At the optB88-vdW on rev-vdW-DF2 geometries level, an ordered monolayer of the carboxylic acid C9H18O2 (R-COOH → RCOO* + ½ H2, R = octyl) on bare Cu(111) (5.21 molecules per nm², 2 per cell) (remark: this kind of calculation missed its lab check; such changes were mostly too negative; noisy by about 0.05 eV) shows a change in work function on coating of -0.99 eV.
At the rev-vdW-DF2 level, an ordered monolayer of the phosphonic acid C11H25O3P (R-PO(OH)2 → RPO3H* + H*, R = undecyl, H* on a surface anion) on Al2O3(0001) (α phase, clean surface) (coverage 5.11 molecules nm⁻², 1 per surface cell) (remark: this kind of calculation missed its lab check; such changes were mostly too negative; protons moved, so the layer isn't quite the equation's product; includes a rearrangement of the surface) shows a change in work function on coating (the step in the vacuum level, with no band bending) of -0.14 eV.
According to rev-vdW-DF2, an ordered monolayer of the phosphonic acid C11H23O3P (R-PO(OH)2 → RPO3H* + H*, R = undec-10-enyl, H* on a surface anion) on pristine (-111) facet of monoclinic-phase HfO2 (coverage 4.58 molecules nm⁻², 2 per surface cell) (remark: this kind of calculation missed its lab check; such changes were mostly too negative; a proton has passed between the heads, so the equation gives their average form) has a change in work function on coating (the step in the vacuum level, with no band bending) of -1.04 eV.